With DFT (r2SCAN), we obtain for monoclinic AlNbO₄ (C2/m) a mass density of 4.33 g/cm3, a formation energy with respect to competing phases of -27 meV per atom and a cohesive energy of the solid of 6.66 eV per atom.
With r²SCAN+rVV10, we obtain for full-Heusler Na₂TlSb a mass density of 5.89 g/cm3, a formation energy with respect to competing phases of 10 meV per atom and a cohesive energy of the solid of 2.26 eV per atom.
With DFT (r2SCAN), we obtain for changchengite (BiIrS) a mass density of 12.16 g/cm3, a formation energy with respect to competing phases of -31 meV per atom and a cohesive energy of the solid of 4.46 eV per atom. In the lab, it shows a density of 12.41 g/cm³ (pyrite type, 298 K, ordered, X-ray density).
With r²SCAN+rVV10, we obtain for GeSb₃S₆ (Cmc2₁) a mass density of 4.41 g/cm3, a formation energy with respect to competing phases of 73 meV per atom, a cohesive energy of the solid of 3.35 eV per atom and a DOS at the Fermi level of 0.04 per eV per atom.
With r²SCAN+U, we obtain for V₃O₅ (P2/c) a mass density of 4.69 g/cm3 and a formation energy with respect to competing phases of -12 meV per atom. When it is measured, the density is 4.73 g/cm³.
With DFT (r2SCAN), we obtain for Pu₂In (P6₃/mmc) a mass density of 11.91 g/cm3, a formation energy with respect to competing phases of 72 meV per atom, a cohesive energy of the solid of 3.29 eV per atom and a DOS at the Fermi level of 1.17 per eV per atom.
With r²SCAN+U, we obtain for NiMnSc2O6 (P21/c) a mass density of 5.05 g/cm3 and a formation energy with respect to competing phases of 22 meV per atom.
With r²SCAN+rVV10, we obtain for ilmenite-type TlSbO₃ a mass density of 7.21 g/cm3, a formation energy with respect to competing phases of -82 meV per atom and a cohesive energy of the solid of 4.17 eV per atom.